{"compound": "α-cristobalite SiO2(101) with 4.9 F per nm²", "system": "etch step (*O)3SiF + HF(g) + H2O(g) → (*O)2SiF2 + *OH + H2O(g) (HF breaking the Si-O back bond, with H2O as the proton's relay), 1.63 nm² cell", "method": "transition-state theory on r2SCAN+rVV10", "remark": "this method missed its lab check on barriers; a lower path may exist", "log₁₀[k(25 °C)/s⁻¹] for reaction from the adsorbed complex": -4.4, "log₁₀[k(250 °C)/s⁻¹] for reaction from the adsorbed complex": 2.1, "log₁₀[k(600 °C)/s⁻¹] for reaction from the adsorbed complex": 5.5}
{"compound": "adsorbate-free Si(001)-(2×1)", "system": "reaction NH3(g) → NH2* + H* (dissociative adsorption) at the two atoms of one dimer (bare Ge and bare Ge), 2.36 nm² slab cell", "method": "transition-state theory on r2SCAN+rVV10", "remark": "this method missed its lab check on barriers; the adsorbed state is at another site", "lg(k/s⁻¹), adsorbed state → TS, at 400 °C": 1.3, "lg(k/s⁻¹), adsorbed state → TS, at 600 °C": 4.0, "lg(k/s⁻¹), adsorbed state → TS, at 800 °C": 5.6, "lg(k/s⁻¹), adsorbed state → TS, at 1000 °C": 6.8}
{"compound": "H-terminated Si(100)-(2×1), one H per dimer atom", "system": "etch step (*Si)SiF3 + HF(g) + NH3(g) → *SiH + NH3(g) + SiF4(g) (HF breaking the last Si-Si back bond, with NH3 as the proton's relay; once the site has reacted with 2 HF), lateral cell area of 1.18 nm²", "method": "transition-state theory on HSE06-D3(BJ)//r2SCAN+rVV10", "remark": "r2SCAN+rVV10 missed its lab check on barriers; a higher saddle may lie on the way", "log10(k/s⁻¹) from an intermediate at 25 °C": 4.8, "log10(k/s⁻¹) from an intermediate at 250 °C": 8.5, "log10(k/s⁻¹) from an intermediate at 600 °C": 10.5}